DFT results

Within HSE06, LiScPb2O6 (lithium scandium lead oxide) in R3, no. 146 is found to have a computed smallest direct gap of 2.348 eV. Sc2TiO5 in Cmcm (+1.6% biaxial strain in the (001) plane) was studied in r2SCAN, where its computed smallest direct gap equals 3.612 eV. Within PBEsol, Rb4AgI5 in Immm (on the lattice of Rb4KI5) is found to have a computed smallest direct gap of 2.071 eV. monoclinic benzene (C6H6) (+3% biaxial strain in the (001) plane) was studied in optB88-vdW, where its computed smallest direct gap equals 4.383 eV.